| compound | symmetry | system | functional | E_surf [J/m2] |
|---|---|---|---|---|
| tetragonal Sr2IrN2 | I4/mmm | (001) surface plane, 18.6 Å film | r²SCAN | 0.77 |